DFT results

LaTc2C2 in Fddd
functional: r2SCAN meta-GGA
maximum ρλ over the transport axes: 31.4 ×10⁻¹⁶ Ω m²

Lu4N2S3 in C2/m
functional: r2SCAN meta-GGA
electron occupation of the 3p subshell per sulfur atom: 4.7
centroid of the occupied S 3p PDOS (E_VBM = 0): -2.93 eV

Ba2ThIrO6 in Fm-3m
functional: r2SCAN meta-GGA
Drude plasma frequency: 1.86 eV
rms Fermi velocity ⟨v_F²⟩^(1/2): 2.26 ×10⁵ m/s
resistivity–mean free path product (ρλ): 33.2 ×10⁻¹⁶ Ω m²
spin polarization of the current: -100 %

Li3PrPm2Te6 in C2/m
functional: r2SCAN+rVV10
conduction-band effective mass at 2° from the normal to the (001) plane: 0.43 m_e
electron mass transverse to that direction: 0.36 m_e